Simulation summary

gaseous As(SiH3)3, name: tris(silyl)arsine by PBE0-D3(BJ)//ωB97X-D3(BJ) (remark: not checked against measurements) → vertical ionization potential 9.22 eV, ionization energy (adiabatic) 8.07 eV, AEA 0.13 eV, anion VDE 1.57 eV
gaseous Si(NEt2), name: (diethylamido)silicon by PBE0-D3(BJ)//ωB97X-D3(BJ) (remark: not checked against measurements) → vertical ionization potential 6.43 eV, ionization energy (adiabatic) 6.12 eV
gaseous SnH2F, name: fluorodihydridotin by B2GP-PLYP-D3(BJ)//ωB97X-D3(BJ) (remark: not checked against measurements) → vertical ionization potential 9.05 eV, ionization energy (adiabatic) 8.04 eV, electron affinity at the fixed neutral geometry 1.73 eV, AEA 2.33 eV, anion VDE 2.78 eV
gaseous AsOI, name: iodooxoarsenic by CCSD(T)//ωB97X-D3(BJ) (remark: not checked against measurements) → vertical ionization potential 9.97 eV, ionization energy (adiabatic) 9.49 eV, AEA 1.92 eV
gaseous AuMe2, name: dimethylgold by PBE0-D3(BJ)//ωB97X-D3(BJ) (remark: not checked against measurements) → vertical ionization potential 8.38 eV, ionization energy (adiabatic) 7.40 eV, electron affinity at the fixed neutral geometry 1.59 eV, AEA 2.55 eV, anion VDE 3.20 eV
gaseous IrI(CO)2, name: dicarbonyliodoiridium by B2GP-PLYP-D3(BJ)//ωB97X-D3(BJ) (remark: not checked against measurements) → vertical ionization potential 9.37 eV, ionization energy (adiabatic) 9.08 eV, AEA 2.31 eV
gaseous SO2F2, name: sulfuryl fluoride by ωB97M-V//ωB97X-D3(BJ) (remark: not checked against measurements) → vertical ionization potential 13.45 eV, ionization energy (adiabatic) 12.87 eV, anion VDE 4.26 eV
gaseous CF3O, name: trifluoromethoxy radical by PBE0-D3(BJ)//ωB97X-D3(BJ) (remark: not checked against measurements) → vertical ionization potential 13.58 eV, electron affinity at the fixed neutral geometry 3.36 eV, anion VDE 5.31 eV
gaseous TeCl2, name: tellurium dichloride by B2GP-PLYP-D3(BJ)//ωB97X-D3(BJ) (remark: not checked against measurements) → vertical ionization potential 8.79 eV, ionization energy (adiabatic) 8.76 eV, electron affinity at the fixed neutral geometry 0.83 eV, anion VDE 3.65 eV
gaseous MoOCl(NH2), name: amidochlorooxomolybdenum by PBE0-D3(BJ)//ωB97X-D3(BJ) (remark: not checked against measurements; a ground state's spin is unsure) → vertical ionization potential 8.45 eV, ionization energy (adiabatic) 8.06 eV, electron affinity at the fixed neutral geometry 1.15 eV, AEA 1.37 eV
gaseous SO2Cl2, name: sulfuryl chloride by r2SCAN-D4//ωB97X-D3(BJ) (remark: not checked against measurements) → vertical ionization potential 11.73 eV, ionization energy (adiabatic) 11.50 eV, electron affinity at the fixed neutral geometry 0.95 eV, anion VDE 4.24 eV
gaseous CoCp(CO), name: carbonyl(cyclopentadienyl)cobalt by B2GP-PLYP-D3(BJ)//ωB97X-D3(BJ) → vertical ionization potential 7.96 eV
gaseous ZnMe(SiCl3), name: methyl(trichlorosilyl)zinc by ωB97M-V//ωB97X-D3(BJ) (remark: not checked against measurements) → vertical ionization potential 9.53 eV, ionization energy (adiabatic) 8.98 eV, AEA 0.67 eV, anion VDE 1.59 eV
gaseous SiF(NMe2)3, name: tris(dimethylamino)fluorosilane by B2GP-PLYP-D3(BJ)//ωB97X-D3(BJ) (remark: not checked against measurements) → vertical ionization potential 8.37 eV, ionization energy (adiabatic) 7.45 eV
gaseous V(OH)4, name: tetrahydroxovanadium by r2SCAN-D4//ωB97X-D3(BJ) (remark: not checked against measurements) → vertical ionization potential 8.05 eV, ionization energy (adiabatic) 7.46 eV, electron affinity at the fixed neutral geometry 0.24 eV, AEA 0.89 eV, anion VDE 1.59 eV
gaseous ScF, name: scandium monofluoride by B2GP-PLYP-D3(BJ)//ωB97X-D3(BJ) (remark: not checked against measurements; not a one-electron transition, so may not be a spectrum's first strong band) → vertical ionization potential 6.56 eV
gaseous TeOBr2, name: dibromooxotellurium by ωB97M-V//ωB97X-D3(BJ) (remark: not checked against measurements) → vertical ionization potential 10.18 eV, ionization energy (adiabatic) 9.90 eV, electron affinity at the fixed neutral geometry 1.25 eV, AEA 2.87 eV, anion VDE 4.31 eV
gaseous Cr(OH), name: hydroxochromium by CCSD(T)//ωB97X-D3(BJ) (remark: not checked against measurements) → vertical ionization potential 7.65 eV, ionization energy (adiabatic) 7.55 eV, electron affinity at the fixed neutral geometry 0.79 eV, AEA 0.81 eV, anion VDE 0.85 eV
gaseous TeO2Br, name: bromodioxotellurium by ωB97M-V//ωB97X-D3(BJ) (remark: not checked against measurements; spin-contaminated) → vertical ionization potential 10.60 eV
gaseous V(iPr)Cl3, name: trichloro(isopropyl)vanadium by r2SCAN-D4//ωB97X-D3(BJ) (remark: not checked against measurements) → vertical ionization potential 8.12 eV, AIE (cation rearranges) 8.53 eV, electron affinity at the fixed neutral geometry 2.34 eV, AEA 2.83 eV, anion VDE 3.19 eV
gaseous C6H6, name: benzene by r2SCAN-D4//ωB97X-D3(BJ) (remark: this method's mean absolute error is over its lab check's limit) → vertical ionization potential 9.24 eV
gaseous SnMe3Et, name: ethyltrimethyltin by B2GP-PLYP-D3(BJ)//ωB97X-D3(BJ) (remark: not checked against measurements) → vertical ionization potential 9.09 eV, ionization energy (adiabatic) 8.09 eV
gaseous ScCl3(C2H4), name: trichloro(ethylene)scandium by r2SCAN-D4//ωB97X-D3(BJ) (remark: not checked against measurements) → vertical ionization potential 10.40 eV, AIE (cation rearranges) 9.98 eV, electron affinity at the fixed neutral geometry 1.26 eV, AEA 2.06 eV, anion VDE 2.79 eV
gaseous GeMe2(NH2)2, name: diaminodimethylgermane by r2SCAN-D4//ωB97X-D3(BJ) (remark: not checked against measurements) → vertical ionization potential 8.37 eV, ionization energy (adiabatic) 7.84 eV
gaseous Mo(NCMe), name: (acetonitrile)molybdenum by PBE0-D3(BJ)//ωB97X-D3(BJ) (remark: not checked against measurements) → vertical ionization potential 7.17 eV, AIE (cation rearranges) 5.65 eV, electron affinity at the fixed neutral geometry 0.48 eV
gaseous ZrCl2(OiPr), name: dichloro(isopropoxo)zirconium by ωB97M-V//ωB97X-D3(BJ) (remark: not checked against measurements) → vertical ionization potential 7.25 eV, ionization energy (adiabatic) 7.01 eV, electron affinity at the fixed neutral geometry 0.83 eV, AEA 0.94 eV, anion VDE 0.99 eV
gaseous IrH(CO), name: carbonylhydridoiridium by CCSD(T)//ωB97X-D3(BJ) (remark: not checked against measurements) → vertical ionization potential 8.46 eV, ionization energy (adiabatic) 8.40 eV, electron affinity at the fixed neutral geometry 1.07 eV, anion VDE 2.83 eV
gaseous Ir(allyl)2, name: bis(allyl)iridium by r2SCAN-D4//ωB97X-D3(BJ) (remark: not checked against measurements) → vertical ionization potential 7.29 eV, ionization energy (adiabatic) 6.74 eV, electron affinity at the fixed neutral geometry 1.00 eV, AEA 1.27 eV, anion VDE 1.40 eV
gaseous AlCl2(NEtMe), name: dichloro(ethylmethylamido)aluminium by B2GP-PLYP-D3(BJ)//ωB97X-D3(BJ) → vertical ionization potential 8.78 eV
gaseous SiH3(NSi2H6), name: trisilylamine (TSA) by CCSD(T)//ωB97X-D3(BJ) (remark: not checked against measurements) → vertical ionization potential 9.86 eV, ionization energy (adiabatic) 9.24 eV
gaseous SiMe2(OEt), name: ethoxodimethylsilicon by CCSD(T)//ωB97X-D3(BJ) (remark: not checked against measurements) → vertical ionization potential 7.15 eV, ionization energy (adiabatic) 5.91 eV, electron affinity at the fixed neutral geometry 0.39 eV, AEA 1.02 eV, anion VDE 1.65 eV
gaseous CH4, name: methane by r2SCAN-D4//ωB97X-D3(BJ) (remark: this method's mean absolute error is over its lab check's limit) → vertical ionization potential 13.98 eV